formula; space group; system; functional; remark; isotropic hyperfine coupling A_iso of the ⁷³Ge nucleus [MHz]; ⁷³Ge axial hyperfine parameter b (defined by A∥ = a + 2b) [MHz]
germanium-I; -; vacancy neighboring a vacancy, at the measured lattice, charge -2, spin 1, about C2h symmetry, nucleus: Ge with 3 Ge at 2.48 to 2.52 Å, with the most spin, mean of 4 alike; DD-PBE0 on HSE06 geometries; "the ground state is unsure; probably depends on the cell's size; the isotropic part lacks core polarization"; -46.8; -2.40
rutile germanium oxide; P42/mnm; vacant Ge site neighboring a vacant O site, charge -1, spin 1/2, about Cs symmetry, nucleus: Ge with 6 O at 1.87 to 1.90 Å, 1.9 Å from the atom with the most spin; PBEsol on HSE06 geometries; the isotropic part lacks core polarization; 11.5; 0.19
zinc blende SiGe; F-43m; P substitutional on Ge neighboring a vacant Si site, an ordered alloy, charge -1, spin 1, about C3v symmetry, nucleus: Ge with 3 Si at 2.41 to 2.43 Å, with the most spin, mean of 3 alike; DD-PBE0 on HSE06 geometries; "the ground state is unsure; the isotropic part lacks core polarization"; -102; -5.70